Simulation summary

rutile GeO2 (space group P42/mnm, no. 136), Ir on the Ge site, charge +1, spin 1, about D2h symmetry, nucleus: Ge with 6 O at 1.85 to 1.92 Å, 2.94 Å from the atom with the most spin, mean of 2 alike / r²SCAN on HSE06 geometries / ⁷³Ge NQCC (eQV_zz/h): 19.7 MHz / net unpaired spin inside the atomic Voronoi polyhedron: -0.003 electrons